Calculated properties

Formula & Space group & Method & Result \\
\hline
CsZnPuTe3 & Cmcm & r2SCAN+rVV10 shifted to the HSE06 gap & RI at 589 nm (along a) 3.14; index of refraction for b-polarized light (589 nm) 2.50; refractive index at 589 nm for light polarized along c 2.94 \\
Zn3AsI2Cl & Pm & r2SCAN+rVV10 shifted to the HSE06 gap & RI at 589 nm (vibration direction 3° from a) 2.38; RI at 589 nm (close to the ab-plane normal) 2.48; index of refraction for b-polarized light (589 nm) 2.52 \\
CdO$_4$S & Cmcm & r2SCAN shifted to the HSE06 gap & RI at 589 nm (along a) 1.67; index of refraction for b-polarized light (589 nm) 1.67; refractive index at 589 nm for light polarized along c 1.70 \\
BFS & P2$_1$/m & r2SCAN+rVV10 shifted to the HSE06 gap & RI at 589 nm (vibration direction 38° from a) 1.80; refractive index (589 nm, 43° from c) 1.90; index of refraction for b-polarized light (589 nm) 2.10 \\